Computed values

Task: estimate the r²SCAN result for the (100) surface of Rb2GeB4O9 (P21) (ending in O over O).
Answer: surface energy γ 0.75 J m-2

Q: What does r²SCAN+rVV10 give for a (100) slab of Tl₃VSe₄ (I4̄3m, cubic) (terminated by 2 Se over Tl₃V)?
A: The surface energy γ is 0.31 J m-2.

Q: What does r²SCAN+U give for a (112̄0) slab of 2H-silver ferrite (terminated by half a plane of AgFeO₂ over AgFeO₂)?
A: The surface energy γ is 0.97 J m-2.

Task: estimate the r²SCAN+U result for a (010) slab of ZnVO₃ (Cmcm, orthorhombic) (terminated by O over ZnV).
Answer: surface energy γ 0.81 J m-2

Task: estimate the r²SCAN result for a (110) slab of BaIrP (P2₁3, cubic) (terminated by Ba over BaIrP).
Answer: surface energy γ 0.92 J m-2

Task: estimate the r²SCAN+rVV10 result for a (112) slab of SrBiS₂F (P4/nmm, tetragonal) (terminated by SrS over Bi).
Answer: surface energy γ 0.57 J m-2

Q: What does r²SCAN give for a (101̄4) slab of AgRuO₃ (R3̄, rhombohedral) (terminated by O over O and RuO)?
A: The surface energy γ is 0.76 J m-2.

Q: What does r²SCAN+U give for the (100) surface of SrCaCoF7 (Pnma) (ending in F over CaF4)?
A: The surface energy γ is 0.61 J m-2.

Q: What does r²SCAN give for a (001) slab of ZnVSF₅ (P1̄, triclinic) (terminated by half a plane of S over half a plane of S and Zn)?
A: The surface energy γ is 0.28 J m-2.

Task: estimate the r²SCAN result for the (100) surface of Pd5AlSi (P4/mmm) (ending in half a plane of Pd2Al over Pd3Si).
Answer: surface energy γ 1.66 J m-2

Q: What does r²SCAN give for a (001) slab of YRu₂P₂ (I4/mmm, tetragonal) (terminated by half a plane of Y over P)?
A: The surface energy γ is 1.26 J m-2.

Q: What does r²SCAN give for a (101̄7) slab of LiErSe₂ (R3̄m, rhombohedral) (terminated by half a plane of Li over Se)?
A: The surface energy γ is 0.45 J m-2.

Q: What does r²SCAN give for the (110) surface of Bi2CuO4 (P4/ncc) (ending in half a plane of Bi over 2 O)?
A: The surface energy γ is 0.63 J m-2.

Q: What does r²SCAN give for a (210) slab of PdAsSe (P2₁3, cubic) (terminated by As over As and 2 Pd)?
A: The surface energy γ is 0.75 J m-2.

Q: What does r²SCAN+rVV10 give for a (100) slab of K₂SnBi (Pbcm, orthorhombic) (terminated by Sn over K)?
A: The surface energy γ is 0.39 J m-2.

Q: What does r²SCAN+rVV10 give for a (101) slab of CuInGa₄Se₈ (P4̄2m, tetragonal) (terminated by Se over Se and Ga)?
A: The surface energy γ is 0.63 J m-2.

Q: What does r²SCAN give for a (111̄) slab of fergusonite gadolinium niobate (terminated by O over Gd)?
A: The surface energy γ is 1.23 J m-2.

Task: estimate the r²SCAN result for a (101) slab of europium dicarbide (EuC₂) (I4/mmm, tetragonal) (terminated by half a plane of Eu over C).
Answer: surface energy γ 1.44 J m-2

Q: What does r²SCAN+rVV10 give for a (010) slab of K₂NaGaP₂ (Ibam, orthorhombic) (terminated by K over P)?
A: The surface energy γ is 0.27 J m-2.

Task: estimate the r²SCAN+rVV10 result for the (10-11) surface of BaPb2(CO3)2F2 (R-3m) (ending in Pb over O (out of 3 O), F, C, 2 O (out of 3 O) and Ba).
Answer: surface energy γ 0.62 J m-2

Task: estimate the r²SCAN result for a (201) slab of Tm₂Ni₂Sn (P4/mbm, tetragonal) (terminated by Ni over Tm).
Answer: surface energy γ 1.25 J m-2

Task: estimate the r²SCAN result for a (111) slab of Y₃InO (Pm3̄m, cubic) (terminated by half a plane of O over Y₃In).
Answer: surface energy γ 1.05 J m-2

Q: What does r²SCAN+rVV10 give for the (110) surface of SrSnP (P4/nmm) (ending in SrSnP over SrSnP)?
A: The surface energy γ is 0.54 J m-2.

Q: What does r²SCAN give for a (011̄2) slab of Ba₂CaV₂O₈ (R3̄m, rhombohedral) (terminated by O over Ba)?
A: The surface energy γ is 0.68 J m-2.